compound, symmetry, case, theory, remark, E_f [eV]
alpha-BeCl2, -, "neutral Be self-interstitial, 30-atom supercell, Be-rich conditions", PBEsol+D3(BJ), doubtful: it includes the strain energy of another functional's geometry, 2.87
Sn2Si3C4Ge, P3m1, "neutral Ge-on-C antisite (next to 1 Si), 40-atom cell, from the pure elements", r2SCAN meta-GGA, -, 3.20